First-principles data

| Formula | Space group | Functional | Calculated widest gap near the Fermi level [eV] | Calculated gap between filled and empty levels [eV] |
|---|---|---|---|---|
| orthorhombic ZnSiPAs | No. 24 | HSE06 | 1.802 | 1.802 |